DFT results

* Mo4O5 [I41/amd, No. 141]: DFT-r2SCAN maximum magnetic moment on an individual atom 0.20 μ_B, saturation magnetisation μ_0M_s 0.00 T, absolute spin polarisation at the Fermi level 0.00 %, magnetic energy difference ΔE = E_other − EFM (lowest-energy other order) -10 meV per magnetic atom
* Fe2AsSe3 [Pm, No. 6]: DFT-r2SCAN maximum magnetic moment on an individual atom 1.13 μ_B, saturation magnetisation μ_0M_s 0.00 T, absolute spin polarisation at the Fermi level 0.00 %, magnetic energy difference ΔE = E_other − EFM (lowest-energy other order) -6 meV per magnetic atom